DFT results

| compound | case | functional | remark | core-level O 1s binding energy (from the vacuum level of the adsorbate-free surface, calibrated to one measured line) [eV] | core-level O 1s binding-energy shift (relative to the substrate's own line) [eV] |
|---|---|---|---|---|---|
| (101) face of alpha-cristobalite SiO2 carrying 4.9 hydroxyls per square nanometre as single silanols | surface O atom (bonded to H and Si, and to Sn of the adsorbate; donating an H bond to O; level with the adsorbate-free surface's top heavy atom) beside intact adsorbed SnCl2, adsorbate coverage of 0.61 per nm² | HSE06 ΔSCF on r²SCAN+rVV10 geometries | its lab check passed, but had no case like this | 539.23 | 1.28 |